Calculated properties

Calculations on WLa<sub>2</sub>O<sub>6</sub>(010) (Pmn2<sub>1</sub>, #31) (8.8 Å slab) with HSE06 yield a calculated direct band gap of 4.638 eV.